r²SCAN+D3(BJ) gives K3RbSe2Br6Cl6 (#160) (remark: doubtful) a hole conductivity effective mass (directional harmonic mean) of 1.411 m_e.
DFT (r2SCAN) predicts that a nanosheet of ordered GaSe0.5S0.5 has a hole conductivity effective mass (directional harmonic mean) of 3.032 m_e.
DFT (r2SCAN) predicts that YNbO4 (yttrium niobate) (#13) has a hole conductivity effective mass (directional harmonic mean) of 1.776 m_e.
PBEsol+D3(BJ) predicts that MgZnSe2 (R3m) has a hole conductivity effective mass (directional harmonic mean) of 0.299 m_e.
DFT-PBEsol predicts that Mg3Zn3Te5Se (P31m) has a hole conductivity effective mass (directional harmonic mean) of 0.324 m_e, a G_H of 15.76 GPa, an aggregate Young's modulus Y (VRH) of 42.18 GPa, a highest Gamma-point phonon wavenumber of the calculated cell of 288.8 cm^-1, an E_mix (ref. MgZnTe2 and MgZnSe2, both P3m1) of 23.09 meV per atom and a Voigt-Reuss-Hill Poisson ratio ν_VRH of 0.338.
PBE+D4 gives NaO3Br (#198) a hole conductivity effective mass (directional harmonic mean) of 8.170 m_e.
DFT-PBEsol gives Th4O4Se3S (#107) a hole conductivity effective mass (directional harmonic mean) of 0.349 m_e, a G_H of 66.47 GPa, an aggregate Young's modulus Y (VRH) of 171.1 GPa, a highest Gamma-point phonon wavenumber of the calculated cell of 492.3 cm^-1, an E_mix (ref. ThOSe and ThOS, both P4/nmm) of 7.661 meV per atom and a Voigt-Reuss-Hill Poisson ratio ν_VRH of 0.287.
r²SCAN+D3(BJ) predicts that GaAl2Tl3Se5Te (#8) has a hole conductivity effective mass (directional harmonic mean) of 0.262 m_e and an E_mix (ref. Tl3Ga3Se5Te and Tl3Al3Se5Te, both Cm) of -12.54 meV per atom.